First-principles data

Crystal  Space group  Theory  a-axis length [angstrom]  b lattice parameter [angstrom]  c lattice constant [angstrom]  Density ρ [g/cm³]  Mean nearest-neighbour distance [angstrom]  Mean Al–neighbor distance (4 nearest neighbors) [angstrom]
InAlS2  Ima2, #46  DFT (r2SCAN)  6.867  9.142  6.107  3.568  2.396  2.257